{"compound": "fluorinated m-HfO2(-111) slab with 18.3 F atoms per nm² of surface", "system": "surface O atom (bonded to 3 Hf; 4.7 Å below the adsorbate-free surface's top heavy atom; one of 2 alike) beside intact adsorbed MgCp2, adsorbed at a surface density of 0.76 × 10¹⁴ per cm²", "method": "r²SCAN+rVV10", "remark": "the surface is metastable, as it has a lower form; partly dissociated, with a bond stretched by over 18%; a bond of the surface opens", "shortest O-Hf bond distance [Å]": 2.04, "maximum O–Hf bond length [Å]": 2.09}